Calculated properties

Q: What does PBEsol give for a (001)-oriented TaV$_2$N surface [C2/m] (5.6 Å thick film)?
A: The net magnetic moment μ is 0.35 Bohr magnetons per atom.

Q: What does PBEsol give for a (110)-oriented MnPtCuAl surface [F$\bar{4}$3m] (10.6 Å thick film)?
A: The net magnetic moment μ is 0.97 Bohr magnetons per atom.

Q: What does PBEsol give for a (110)-oriented Fe$_5$Co$_3$PtNi surface [P4mm] (5.8 Å thick film)?
A: The net magnetic moment μ is 2.06 Bohr magnetons per atom.

Q: What does PBEsol give for a (100)-oriented TiNi$_8$ surface [I4/mmm] (3.7 Å thick film)?
A: The net magnetic moment μ is 0.47 Bohr magnetons per atom.

Task: estimate the PBEsol result for a (001)-oriented CrAsTe surface [P2$_1$3] (12.5 Å thick film).
Answer: net magnetic moment μ 1.00 Bohr magnetons per atom

Q: What does r2SCAN give for Mn$_2$CoO$_6$ [C2/m] (remark: not the ground state)?
A: The net magnetic moment μ is 0.78 Bohr magnetons per atom.

Q: What does r2SCAN give for the (11-20) surface of Rh2CoAl [P3m1] (4.0 Å film)?
A: The net magnetic moment μ is 0.81 Bohr magnetons per atom.

Q: What does r2SCAN give for the (001) surface of Ir2Co5 [C2/m] (11.2 Å film) (remark: doubtful: two programs disagree under PBEsol)?
A: The net magnetic moment μ is 1.72 Bohr magnetons per atom.

Task: estimate the WC result for a (001)-oriented clinopyroxene NaFeGe$_2$O$_6$ surface (5.3 Å thick film) (remark: not the ground state).
Answer: net magnetic moment μ 0.50 Bohr magnetons per atom

Task: estimate the HSE06 result for a (11$\bar{2}$0)-oriented CoPd surface [P$\bar{6}$m2] (4.0 Å thick film).
Answer: net magnetic moment μ 1.23 Bohr magnetons per atom

Task: estimate the PBEsol result for LiFeHfTiO6 [R3].
Answer: net magnetic moment μ 0.50 Bohr magnetons per atom

Q: What does r2SCAN give for a (001)-oriented Sr$_2$FeO$_3$ surface [Immm] (12.4 Å thick film)?
A: The net magnetic moment μ is 0.66 Bohr magnetons per atom.

Task: estimate the r2SCAN result for a (100)-oriented Ba$_2$CuGe$_2$O$_7$ surface [P$\bar{4}$2$_1$m] (8.5 Å thick film).
Answer: net magnetic moment μ 0.08 Bohr magnetons per atom

Q: What does PBEsol give for the (100) surface of HfFe4Ge2 [P42/mnm] (3.5 Å film)?
A: The net magnetic moment μ is 0.90 Bohr magnetons per atom.

Q: What does r²SCAN+D3(BJ) give for a sheet of BaRh2F12 [P-1] (1 layer)?
A: The net magnetic moment μ is 0.27 Bohr magnetons per atom.

Q: What does HSE06 give for Co$_8$NiPt$_2$ [Cm] (remark: doubtful: the cells may be in different spin or electronic states, so their differences needn't come from the stated change)?
A: The net magnetic moment μ is 1.61 Bohr magnetons per atom.

Task: estimate the HISS result for a (110)-oriented inverse Heusler Mn$_2$FeGa surface [F$\bar{4}$3m] (4.0 Å thick film).
Answer: net magnetic moment μ 2.75 Bohr magnetons per atom

Q: What does r2SCAN give for a (001)-oriented GdLuO$_3$ surface [Pnma] (5.6 Å thick film)?
A: The net magnetic moment μ is 1.40 Bohr magnetons per atom.

Task: estimate the r2SCAN result for the (100) surface of V4W5 [I4/mmm] (9.2 Å film).
Answer: net magnetic moment μ 0.48 Bohr magnetons per atom

Task: estimate the r2SCAN result for TiWCo$_4$Ni$_2$ [Pmm2].
Answer: net magnetic moment μ 0.22 Bohr magnetons per atom

Q: What does r2SCAN give for a (110)-oriented FeCo$_4$ surface [I4/m] (4.4 Å thick film)?
A: The net magnetic moment μ is 2.12 Bohr magnetons per atom.

Task: estimate the r2SCAN result for a (10$\bar{1}$0)-oriented HfZr$_2$Co$_3$ surface [P$\bar{3}$m1] (3.8 Å thick film) (remark: doubtful).
Answer: net magnetic moment μ 0.37 Bohr magnetons per atom

Q: What does r²SCAN+rVV10 give for Ta2VO6 [C2/m]?
A: The net magnetic moment μ is 0.33 Bohr magnetons per atom.

Task: estimate the HSE06 result for a (100)-oriented Ca$_2$CuFeO$_3$S surface [P4/nmm] (5.6 Å thick film).
Answer: net magnetic moment μ 0.62 Bohr magnetons per atom